1. Hf₂Mo₂C₃ (space group R3̄m, rhombohedral), spin-orbit: if heavy: the Boltzmann equation for a metal (on r2SCAN's electron-phonon coupling, with PBEsol's spin-orbit correction) phonon-limited resistivity at 300 K 29.78 μΩ cm, phonon-limited resistivity at 300 K along the best direction in r2SCAN, with any correction for spin-orbit coupling 29.10 μΩ cm, ratio of the highest to the lowest resistivity by direction in r2SCAN, with any correction for spin-orbit coupling 1.07, mean free path of electrons at 300 K in r2SCAN, with any correction for spin-orbit coupling 4.1 nm, Drude lifetime of the electrons at 300 K in r2SCAN, with any correction for spin-orbit coupling 6.8 fs, resistivity at 300 K of a square wire 8 nm wide in r2SCAN, with any correction for spin-orbit coupling 41.1 μΩ cm
2. Co₇ZnN₂ (space group Fm3̄m, cubic): phonons alone in PBEsol, with the spins held in order, at 300 K phonon-limited resistivity at 300 K 36.68 μΩ cm, phonon-limited mean free path of electrons at 300 K 6.3 nm
3. ZrTa₂N (space group I4/mmm, tetragonal), spin-orbit: if heavy: the Boltzmann equation for a metal (on r2SCAN's electron-phonon coupling, with PBEsol's spin-orbit correction) phonon-limited resistivity at 300 K 23.93 μΩ cm, phonon-limited resistivity at 300 K along the best direction in r2SCAN, with any correction for spin-orbit coupling 21.06 μΩ cm, ratio of the highest to the lowest resistivity by direction in r2SCAN, with any correction for spin-orbit coupling 1.56, mean free path of electrons at 300 K 6.8 nm, Drude lifetime of the electrons at 300 K in r2SCAN, with any correction for spin-orbit coupling 12.0 fs, resistivity at 300 K of a square wire 8 nm wide in r2SCAN, with any correction for spin-orbit coupling 39.3 μΩ cm
4. Y₂AsSe (space group R3̄m, rhombohedral), spin-orbit: if heavy: phonons alone in r2SCAN, at 300 K phonon-limited resistivity at 300 K 18.25 μΩ cm, mean free path of electrons at 300 K in r2SCAN, with any correction for spin-orbit coupling 9.6 nm
5. Fe₄Ni (space group R3̄m, rhombohedral): phonons alone in PBEsol, with the spins held in order, at 300 K phonon-limited resistivity at 300 K 7.43 μΩ cm, phonon-limited mean free path of electrons at 300 K 30.4 nm
6. Sc₃Te₂Se₂ (space group C2/m, monoclinic), spin-orbit: if heavy: the Boltzmann equation for a metal (on r2SCAN's electron-phonon coupling, with PBEsol's spin-orbit correction) phonon-limited resistivity at 300 K 82.60 μΩ cm, phonon-limited resistivity at 300 K along the best direction in r2SCAN, with any correction for spin-orbit coupling 57.17 μΩ cm, ratio of the highest to the lowest resistivity by direction in r2SCAN, with any correction for spin-orbit coupling 4.78, mean free path of electrons at 300 K in r2SCAN, with any correction for spin-orbit coupling 5.3 nm, Drude lifetime of the electrons at 300 K in r2SCAN, with any correction for spin-orbit coupling 15.5 fs, resistivity at 300 K of a square wire 8 nm wide in r2SCAN, with any correction for spin-orbit coupling 75.3 μΩ cm
7. L10 NiPt: phonons alone in PBEsol, with the spins held in order, at 300 K phonon-limited resistivity at 300 K 4.42 μΩ cm, phonon-limited mean free path of electrons at 300 K 24.4 nm
8. Ti₅Re₄Al (space group R3̄m, rhombohedral), spin-orbit: if heavy: the Boltzmann equation for a metal (on r2SCAN's electron-phonon coupling, with PBEsol's spin-orbit correction) phonon-limited resistivity at 300 K 87.47 μΩ cm, phonon-limited resistivity at 300 K along the best direction in r2SCAN, with any correction for spin-orbit coupling 82.92 μΩ cm, ratio of the highest to the lowest resistivity by direction in r2SCAN, with any correction for spin-orbit coupling 1.18, mean free path of electrons at 300 K in r2SCAN, with any correction for spin-orbit coupling 2.6 nm, Drude lifetime of the electrons at 300 K in r2SCAN, with any correction for spin-orbit coupling 9.5 fs, resistivity at 300 K of a square wire 8 nm wide in r2SCAN, with any correction for spin-orbit coupling 103.2 μΩ cm
9. LiMgIrIn (space group F-43m), spin-orbit: if heavy: the Boltzmann equation for a metal (on r2SCAN's electron-phonon coupling, with PBEsol's spin-orbit correction) phonon-limited resistivity at 300 K 7.26 μΩ cm, phonon-limited resistivity at 300 K along the best direction in r2SCAN, with any correction for spin-orbit coupling 7.26 μΩ cm, ratio of the highest to the lowest resistivity by direction in r2SCAN, with any correction for spin-orbit coupling 1.00, mean free path of electrons at 300 K in r2SCAN, with any correction for spin-orbit coupling 15.6 nm, Drude lifetime of the electrons at 300 K in r2SCAN, with any correction for spin-orbit coupling 16.7 fs, resistivity at 300 K of a square wire 8 nm wide in r2SCAN, with any correction for spin-orbit coupling 22.5 μΩ cm